Calculated properties

formula & symmetry & case & theory & calculated largest energy gap near the Fermi level [eV] & calculated energy separation between the highest filled and lowest empty states [eV] & observed \\
\hline
antimonselite (diantimony triselenide) & - & Ti at the Sb position (3-fold site), 1 in 16 & r2SCAN+D3(BJ) & 0.380 & 0.380 & undoped Sb2Se3 (orthorhombic, Pnma): band gap = 1.2 eV (0 K, approximate) \\
Ag$_2$SnSe$_3$ & Fdd2, orthorhombic & - & HSE06 & 0.379 & 0.293 & Ag2SnSe3 (phase not stated): band gap = 0.81 eV (293 K, photoelectric measurements) \\